formula	space group	case	theory	remark	isotropic ¹²¹Sb hyperfine coupling constant [MHz]	b(¹²¹Sb) (hyperfine convention A∥ = a + 2b) [MHz]
α-Al₂O₃	-	Sb substitutional on Al (Sb_Al), charge -1, spin 1/2, about C3 symmetry, nucleus: Sb with 3 O at 2.08 Å, part of the defect and with the most spin	r²SCAN on HSE06 geometries	the isotropic part lacks core polarization; in a test radical the isotropic part was over 25% off the all-electron value	-829	674
wurtzite GaN	P63mc	Sb on N's site, charge +2, spin 1, about C1 symmetry, nucleus: Sb with 4 Ga at 2.44 to 2.55 Å, part of the defect and with the most spin	r²SCAN on HSE06 geometries	the ground state is unsure; the isotropic part lacks core polarization; in a test radical the isotropic part was over 25% off the all-electron value	-184	-198